tetragonal-phase Hf0.5Zr0.5O2 with space group P42/nmc, polar-phase (101) in-plane lattice, ε_∥ = +3%, this phase in its lowest-energy epitaxial orientation, single quasirandom Hf16Zr16O64 supercell
functional: PBEsol
remark: not checked against measurements; the tetragonal cell is distorted, and is tetragonal only on average
average ion-clamped dielectric constant ε_∞: 5.26

wurtzite GaN (P63mc), Re on Ga's site, net spin 1 μB at charge +3 and 2 μB at charge +2
functional: r2SCAN
remark: such barriers missed their lab check, and real ones can be far lower
ΔE_b for electron capture, q = +3 (classical, from potential energy curves along the configuration coordinate): 1.47 eV
Marcus electron-capture barrier, q = +3: 1.46 eV
hole capture barrier E_b (classical, CCD, initial charge state q = +2): 0.11 eV
E_b (Marcus), hole capture, q = +2: 0.11 eV

the third transition state in the aqueous oxidation of the Si-H bond of Si(SiH3)(OH)2-H (a cluster model of silicon) by peracetic acid, 3 further explicit waters, etchant at 1 mol/L, multistep oxidation; at this point: H-O forms, Si-H breaks, O-O breaks and 3 H transfers
functional: ωB97M-V/SMD//B3LYP-D4
Si(central)–H(leaving) Wiberg index: 0.57
IAO charge on the central Si atom: 1.30 e
IAO charge on the leaving H: -0.18 e

bare Ru(0001) versus methylated amorphous SiO2 (a model of SiOCH), with 2.8 Si-CH3 and 1.4 OH per nm², initial uptake of RuO4 after the inhibitor butanal (100 Pa; a full layer wherever it stays), 10 Pa precursor partial pressure
functional: transition-state theory on r²SCAN+rVV10 (no better than guessing on published processes)
remark: this method missed its lab check on sticking probabilities; first steps on ideal surfaces, not a film's selectivity; one patch of a glass that a learned potential made; the slab may have a lower form; this approach missed its lab check on selectivity; uptake on SiOCH may be too low
lg of the substrate-to-substrate uptake rate ratio, Ru(0001) divided by SiOCH, T = 150 °C: 13.2
lg of the substrate-to-substrate uptake rate ratio, Ru(0001) divided by SiOCH, T = 250 °C: 11.4
lg of the substrate-to-substrate uptake rate ratio, Ru(0001) divided by SiOCH, T = 350 °C: 10.1

neutral Mn atom interacting with a neutral Cs atom in vacuum, lowest potential curve found, separated-atom asymptote set to zero
functional: scalar-relativistic CCSD(T)
remark: not checked against measurements
pair interaction energy at an interatomic distance of 1.5 Å: 22.99 eV
pair interaction energy at an interatomic distance of 2.8 Å: 1.103 eV
pair interaction energy at an interatomic distance of 3 Å: 0.711 eV
pair interaction energy at an interatomic distance of 3.25 Å: 0.307 eV

LuB2C (Pbam, No. 55), after r2SCAN structural relaxation, unit cell with c < a < b
functional: LAK
mean Fermi velocity v_F: 6.73 ×10⁵ m/s

bare Mo(110) surface, W atom (in ClW; bonded to Cl, and to 4 Mo of the surface) of reacted WCl5 (split into ClW (on Mo) and 4 × Cl (on Mo)), adsorbate coverage of 0.89 per nm²
functional: r²SCAN on r²SCAN+rVV10 geometries
remark: other products may be lower
ground-state q_Bader(W): 0.48 e
Bader charge of W with the core hole (hole charge included): 0.03 e
extra electrons in the adsorbate's Bader volumes with the core hole relative to the ground state (overestimate of charge transfer): 1.38

CH3CC* → CH2CC* + H* on the Al-terminated RuAl(100) surface
functional: r²SCAN+rVV10//rev-vdW-DF2
remark: the same calculation in rev-vdW-DF2 missed its lab check
forward activation barrier from the adsorbed reactant: 1.60 eV